DFT results

Within r2SCAN+rVV10, tetragonal SrSn2Sb in P4/mmm is found to have an average QTAIM atomic volume of Sr of 18.6 Å³, an average QTAIM atomic volume of Sn of 30.2 Å³ and an average QTAIM atomic volume of Sb of 34.3 Å³.